Simulation summary

compound & symmetry & functional & remark & onset of direct absorption at 1 per μm [eV] & computed onset above band gap [eV] & onset of direct absorption at 10 per μm [eV] & direct absorption at 589 nm [per μm] & efficiency of an ideal solar cell 0.5 μm thick by direct absorption [%] \\
\hline
Cs$_3$LaDy$_2$Se$_6$ & C2/m & r2SCAN+rVV10 shifted to the HSE06 gap & 4f levels left out & 3.23 & 0.55 & 3.37 & 0.00 & 2.3 \\